DFT results

LDA (VWN) run on Ba₂SrPbTe₃S (space group No. 6) (remark: doubtful: it includes the strain energy of another functional's geometry) finished: mixing energy relative to Ba₂SrPbTe₄ and Ba₂SrPbS₄ in the P2/m structure = 24.53 meV atom⁻¹